* L21 Co$_{2}$ZrAl: r2SCAN meta-GGA density ρ 6.98 g/cm^3, energy above the lowest-energy combination of other phases -87 meV per atom, cohesive energy 5.20 eV atom⁻¹, DOS(E$_{F}$) 0.24 per eV per atom
* SnBiAsTe (No. 156): r²SCAN+rVV10 density ρ 6.97 g/cm^3, cohesive energy 3.00 eV atom⁻¹, DOS(E$_{F}$) 0.12 per eV per atom